First-principles data

r²SCAN predicts that a hydrogen interstitial adjacent to the oxygen vacancy in alpha-tin monoxide (+1 charge state, point group Cs, close to D2d) (remark: the H fills the vacancy) has a mean H–Sn distance over 3 neighbors of the defect H atom in a 72-site cell with one k-point of 2.322 Å and a net spin magnetic moment of 0 μB.